MgPd2Ga in Fm-3m, Al substituting for Mg, 1 in 8; PBEsol; substitution energy E_sub: -0.3 eV
NaCl-type SnTe, substitutional N impurity at the Te site (N_Te), 1 in 16; r2SCAN; substitution energy E_sub: 2.2 eV
Sn5Ge3Si4 in P3m1, O substituting for Ge (next to 3 Ge and 1 Sn), 1 in 9; SevenNet-0 (machine-learned potential); substitution energy E_sub: -0.6 eV
InTi2N MAX phase, substitutional Mg impurity at the In site (Mg_In), 1 in 8; SOGGA11; substitution energy E_sub: 0.2 eV
Mn2N in P-31m, C substituting for N (site 1 of 2), 1 in 9; r²SCAN+rVV10; substitution energy E_sub: 0.8 eV
MnMoV2 in P4/mmm, tetragonal, substitutional Fe impurity at the Mn site (Fe_Mn), 1 in 8; PET-OMat-S (machine-learned potential); substitution energy E_sub: 0.1 eV
AgRhTe4 in P2/m, monoclinic, substitutional Cu impurity at the Ag site (Cu_Ag), 1 in 4; PET-OMAD-S (machine-learned potential); substitution energy E_sub: -0.1 eV
A15 Nb3Te, substitutional N impurity at the Te site (N_Te), 1 in 8; PBEsol; substitution energy E_sub: 2.7 eV